Computed values

compound; space group; system; method; result; experiment
hexagonal aluminum diboride (AlB2); P6/mmm, #191; (11-20) face, film 9.0 angstroms in thickness; HSE06; electron work function 4.9 eV; -
Mg2SiO4; Cmc21; Mn substituting for Mg (6-fold site), 1 in 12; HSE12; "calculated max. energy gap near E_F 5.649 eV; calculated HOMO-LUMO gap 5.649 eV; net magnetic moment of the simulation cell (spin only) 5 μ_B; maximum site-projected spin moment 4.289 μ_B"; undoped Mg2SiO4 (forsterite, olivine, Pnma): band gap = 8.8 eV (approximate)